With r²SCAN on r²SCAN+rVV10 geometries, we obtain for a substrate-free HfO2 film 6 cation layers thick, cut parallel to the (110) plane of the tetragonal P42/nmc crystal (indices for (a, b, c) = (3.6, 3.6, 5.2) Å, 1 H2O(ads) per 26 Å² on each side) (remark: not checked against measurements; it may have no barrier to the lower form; sensitive to the arrangement of H; only metastable) an abs. face-to-face vacuum-level offset of 0.03 eV.

With r²SCAN+rVV10, we obtain for a free-standing (111) film of 5 cation layers cut from monoclinic (P21/c) Hf0.5Zr0.5O2 (Hf and Zr in alternate planes, with 1 HCl taken up on each face per 49 Å² cell) (remark: not checked against measurements; sensitive to the arrangement of H) an abs. face-to-face vacuum-level offset of 0.03 eV and an IE shift vs. bare film (from bulk Ev, avg. of both faces) of 0.82 eV.